ordered Hf$_{0.5}$Zr$_{0.5}$O$_{2}$ (Pc), complex formed by a La substitutional on Hf and an interstitial H atom, polar orthorhombic phase, Hf and Zr in alternate (001) planes, charge -1, spin 1/2, about C1 symmetry, nucleus: O with 2 Zr at 2.11 to 2.30 Å and 2 Hf at 2.13 to 2.20 Å, 2.3 Å from the atom with the most spin by r²SCAN on HSE06 geometries (remark: this charge is never the stable one; in a test radical the isotropic part was over 25% off the all-electron value) → isotropic part of the ¹⁷O hyperfine tensor -10.8 MHz, ¹⁷O dipolar hyperfine coupling T (A∥ = a$_{iso}$ + 2T) -3.31 MHz